(cyclopentadienyl)tris(dimethylamido)hafnium adsorbed on a full inhibitor layer of butyl(dimethylamino)dimethylsilane (bound by SiMe2(nBu)(NMe2) + H* → SiC6H15* + C2H7N; 2.1 per nm²), less one molecule per cell, on amorphous SiO2 with 4.1 OH per nm² (1.45 nm² cell) was studied in r2SCAN+rVV10 (remark: not checked against measurements; one patch of a glass that a learned potential made; the slab has a lower form), where its molecular adsorption energy (negative if bound) equals -1.05 eV.